First-principles data

Crystal & System & Method & Remark & ¹⁷O quadrupolar coupling constant C_Q [MHz] & Quadrupolar asymmetry parameter η_Q \\
\hline
InGaZnO4 (amorphous, low density, 5.53 g/cm³) & O atom (bonded to 3 In and 1 Ga; 3.44 Å from the defect) at an O vacancy (charge +2; the missing O was bonded to 3 In; nearest metals In at 2.3 Å, In at 2.4 Å, In at 3.0 Å, Ga at 3.5 Å and In at 3.6 Å) & r²SCAN & such values missed their lab check; a learned potential made the glass; includes a lasting rearrangement of the glass & -2.95 & 0.63 \\